Calculated properties

1. monoclinic Co3 Fe1 Pt1 in P2_1/m, pressure: 4 GPa: r²SCAN volume 11.9 Å³/atom
2. tetragonal Ba4 Bi2 O1 in I4mm: vdW-DF-cx volume 36.5 Å³/atom